DFT results

r2SCAN+D3(BJ) gives monoclinic TaMn2S6 in C2/m, No. 12 (collinear AFM, moments changing sign from one (010) plane to the next) a mass density of 4.700 g/cc and an average nearest-neighbor distance of 2.352 angstrom.
Measurements on YI3 (trigonal, R-3) find a density of 4.62 g/cm³. PBEsol gives hexagonal YI3 in P6_3/m, No. 176 a mass density of 4.801 g/cc, an average nearest-neighbor distance of 3.035 angstrom, a lattice parameter along the a axis of 9.682 angstrom, a unit-cell parameter c of 4.002 angstrom and a mean distance between the yttrium site and the 9 closest atoms of 3.369 angstrom.